First-principles data

Q: What does HSE06 give for W7MoSe16 (P-6m2)?
A: The calculated band gap Eg is 1.5 eV.

In the lab, SnS (Pnma) shows a band gap of 1.09 eV (Pnma).
Q: What does HSE06 give for alpha-tin monosulfide (Pnma, #62)?
A: The calculated band gap Eg is 1.2 eV.

Task: estimate the HSE06 result for Ca4Y2WO8F4 (P-1, #2).
Answer: calculated band gap Eg 5.0 eV

Task: estimate the r2SCAN result for Dy14In2O23(O2) (P1, #1) (remark: 4f levels left out).
Answer: calculated band gap Eg 3.8 eV